Simulation summary

orthorhombic ZrSi2 (No. 63), aluminum at the zirconium position (AlZr) by RPBE + defect scattering theory (remark: not checked against measurements) => orientationally averaged specific residual resistivity (dilute limit) 45.4 μΩ cm per at.%
Sr-site-substituted SrTiO3 in the perovskite structure (1 Ba per 4 f.u.), (111) film at 0% biaxial strain, space group Pm, pseudocubic axes a ≤ b ≤ c, single domain at 0 K and fixed strain by PBEsol (remark: the same calculation in r2SCAN+rVV10 missed its lab check; for one orientation of the dopants; seems to include a switch that may be irreversible; the cell is polar, so this may be a frozen ferroelectric's response; r2SCAN+rVV10 missed a lab check of how strain shifts anatase's soft mode; omits the quantum motion that keeps real SrTiO3 non-polar) => out-of-plane induced polarization at 1 MV/cm (softer sense) 44.31 μC/cm², out-of-plane Wst at 1 MV/cm (softer field polarity) 4.48 J/cm³
monoclinic ZrO2, fluorine at the oxygen position (FO), charge 0, spin 1/2, on the O site with 3 Zr at a mean 2.09 Å, about C1 symmetry, nucleus: Zr with 7 O at 2.07 to 2.29 Å, 3.32 Å from the atom with the most spin by HSE06 (remark: not checked against measurements) => ⁹¹Zr quadrupole coupling constant CQ -22.0 MHz, η_EFG 0.18
monoclinic HfO2, phosphorus at the oxygen position (PO), 3-fold Hf-coordinated O site, mean distance 2.08 Å, total magnetic moment 0 μB for q = +1 and 1 μB for q = 0 by HISS (remark: it has rearranged away from the named sites; a lower electronic state was found; one charge is never the lowest (negative U); such values missed their lab check) => Franck–Condon shift dFC in charge state +1, from the geometry of charge state 0 2.41 eV, mean number of phonons emitted (Huang–Rhys factor) on relaxing in charge state +1 from the charge 0 geometry 49, effective phonon energy ħΩ in charge state +1, along the +1/0 configuration coordinate 47 meV, Franck–Condon shift dFC in charge state 0, from the geometry of charge state +1 1.93 eV, mean number of phonons emitted (Huang–Rhys factor) on relaxing in charge state 0 from the charge +1 geometry 71, effective phonon energy ħΩ in charge state 0, along the +1/0 configuration coordinate 24 meV
clean (0001) surface of ruthenium, reaction C4H9S* → C4H9* + S* at a full inhibitor layer of butanethiol (bound by BuSH → C4H9S* + ½ H2; 5.7 per nm²), 1.57 nm² of surface per supercell by transition-state theory on rev-vdW-DF2//r2SCAN+rVV10 (remark: r2SCAN+rVV10 missed its lab check on layers' densities and losses) => Arrhenius activation energy of the forward reaction at 250 °C 0.65 eV, log10 of the forward reaction rate constant in s⁻¹, T = 250 °C 6.8, log10(r_fwd / s⁻¹) per site at 250 °C, reverse reaction neglected 6.8
tetragonal TaTiN2 (No. 141), copper at an interstitial site (Cu_i), ordered alloy by r²SCAN (remark: not checked against measurements) => dissolution energy of Cu, referenced to bulk Cu 7.09 eV
monoclinic (P21/c) ZrO2 with Be on 3.12% of the cation sites and compensating vacancies on 1.56% of the O sites, clamped to the polar phase's (001) plane at -2% biaxial strain, in its own lowest orientation, one quasi-random Zr31BeO63 cell by r²SCAN (remark: not checked against measurements) => shortest cell edge in the pseudocubic setting 4.987 Å, bpc (apc ≤ bpc ≤ cpc) 5.180 Å, pseudocubic long-axis length 5.392 Å
B interstitial inside the layer of free-standing monolayer 2H-WS2 by rev-vdW-DF2 (remark: the same atoms are lower as another defect; such values missed their lab check) => (-1/0) CTL above the VBM 1.39 eV, (-1/0) CTL below the CBM 0.47 eV, (0/-1) charge transition level relative to the vacuum level -4.54 eV
corundum (Al2O3), rhodium at the aluminum position (RhAl), charge-neutral by PBEsol => interatomic separation r(Rh-O) for the 6 O atoms closest to Rh 2.01 Å, radial force constant kr between Rh and each of its 6 nearest O neighbours 12.3 eV/Å²
clean (110) surface of tungsten, reaction MoCl5 → MoCl4* + Cl* at a full inhibitor layer of 3-hexyne (bound by hexyne → C6H9* + ½ H2; 3.4 per nm²), 1.48 nm² of surface per supercell by r2SCAN+rVV10 (remark: not checked against measurements; the inhibitors move aside, over an unknown barrier; the top may be a constrained point on the way into the layer) => ΔETS (vs. separated reactants) -0.01 eV, change in transition-state energy due to the inhibitor (inhibited − uninhibited, most favorable site on each) 6.75 eV
Al in place of one Mo atom 1.2 Å below the Si-terminated hexagonal MoSi2(10-11) surface, Al relaxes off the site by rev-vdW-DF2 (remark: this method missed its lab check on pure metals) => ΔE_sub (Al from Al(s), Mo to Mo(s)) 1.45 eV, E_segr from a like site at 4.6 Å depth to this site (negative if exothermic) -1.43 eV
splitting of a free SiCl(NCO) molecule into neutral Si(NCO) and Cl fragments by CCSD(T)//ωB97X-D3(BJ) (remark: not checked against measurements) => energy required to break the bond at T = 0 K 4.42 eV
Si(110)–H surface, band of the bend of GeH bonded to three Si (2 modes per cell) at the reacting site before the step H* + H* → H2(g) (at two bonded surface atoms (Si-H and Ge-H)), computational cell 1.3 nm² in area by PBEsol (remark: not checked against measurements) => per-cell infrared absorption intensity for light polarized normal to the surface 1.3 km/mol
the reaction SiI3CH3* → CH3* + SiI3* on Cu(111) by optB88-vdW//rev-vdW-DF2 (remark: not checked against measurements) => energy change of the surface reaction, each species adsorbed on its own 0.03 eV
a-InGaZnO4 obtained at a quenching rate of 3 K ps⁻¹, O atom (bonded to 2 In and 1 Zn; 3.56 Å from the defect) at an O vacancy holding one H (charge -1; as H on metal; the missing O was bonded to 1 In, 1 Ga and 2 Zn; nearest metals Ga at 1.2 Å, Ga at 1.7 Å, Ga at 2.8 Å, Zn at 3.0 Å and In at 3.3 Å) by r²SCAN (remark: such values missed their lab check; a learned potential made the glass; it may ionize in a larger cell; metals trap two of the electrons, and in HSE06 such forms are almost never as stable as charge +1) => ¹⁷O quadrupolar coupling constant C_Q 4.49 MHz, quadrupolar asymmetry 0.30
gas-phase reaction ReO3Me → ReO3 + Me by PBE0-D3(BJ) => Re-C internuclear distance to the outgoing ligand in the undissociated reactant 2.067 Å, cumulative Wiberg-Mayer bond order of the leaving ligand to the remaining fragment 0.85, relaxed stretching force constant of the bond being broken 270 N/m, Q_Bader(L), L = leaving ligand, reactant geometry -0.21 e, electronic dissociation energy with fragments kept at their geometries in the reactant 380 kJ mol⁻¹
NH2/NH-terminated amorphous Si3N4 (4.3 NH2/nm², 4.3 NH/nm²), reaction N-H* + SiMe2(nBu)(NMe2) → N-SiMe2(nBu)* + HNMe2 (SiMe2(nBu)(NMe2) = butyl(dimethylamino)dimethylsilane), 2.33 nm² of surface per supercell by HSE06-D3(BJ)//r2SCAN+rVV10 (remark: r2SCAN+rVV10 missed its lab check on barriers; its edge-sharing tetrahedra may be unusually reactive; one patch of a glass that a learned potential made; the slab has a lower form) => activation barrier relative to the adsorbed state 1.34 eV, ΔETS (vs. separated reactants) 0.41 eV
gas-phase unimolecular decomposition of the HfF2Cl2 cation to HfFCl2 + F⁺ by ωB97M-V//ωB97X-D3(BJ) (remark: not checked against measurements) => dissociation energy at 0 K 12.74 eV
2H-WSe2 (P63/mmc), B on Se's site by r2SCAN+rVV10 => no. of unpaired electrons for defect charge 0 1, no. of unpaired electrons for defect charge -1 0.0, m_loc(B), q = 0, PAW-sphere projection 0.05 Bohr magnetons
reaction Rh(C2H4)2(Cp)* → Rh(cyclo[CCHCHCHCH])(C2H4)2* + H* on Rh(111) precovered with 1.9 (Cp) per nm², slab area 1.57 × 10⁻¹⁴ cm² per cell by RPBE//rev-vdW-DF2 (remark: any barrier to entering the layer is left out) => apparent activation energy relative to the gas-phase reactant 1.38 eV
gas-phase electron-impact dissociative ionization Mo(CO)2(NO) + e⁻ → NO⁺ + Mo(CO)2 + 2e⁻ by CCSD(T)//ωB97X-D3(BJ) (remark: not checked against measurements; some of this molecule's thresholds have a large triples correction; spin-contaminated; a ground state's spin is unsure) => thermodynamic energy threshold E_thr at 0 K 12.06 eV
*SiF4 → *SiF3 + *F over Ir(111) by harmonic transition-state theory on RPBE//rev-vdW-DF2 (remark: the reactant is unbound in this method, so this means little) => log10 k_fwd (s⁻¹) at 200 °C -2.7, log10 k_fwd (s⁻¹) at 300 °C -0.2, log10 k_fwd (s⁻¹) at 400 °C 1.6
CaF2(111), reaction CaCl2* → Ca vacancy + CaCl2(g) at a top Ca atom (originally bonded to 7 F), 1.52 nm² cell by ωB97M-V//r2SCAN+rVV10 (remark: not checked against measurements) => desorption energy of the volatile etch product 6.44 eV
polar Pca2₁ Hf0.5Zr0.5O2 containing Sc on 6.25% of cation sites together with compensating O-site vacancies on 1.56% of O sites, fully relaxed, single Hf15Zr15Sc2O63 SQS by HSE06 (remark: not checked against measurements) => calculated band gap Eg (counting any defect levels) 5.10 eV